TiGa₂AlP₄ in Pm was studied in PET-OMat-S (machine-learned potential), where its E_form equals -0.42 eV atom⁻¹.
Within GGA-PBE, GeSc₂Se₂Te₂ in I-4m2 (biaxially strained by -1% in the (001) plane) is found to have a conduction-band effective mass of 0.46 m_e.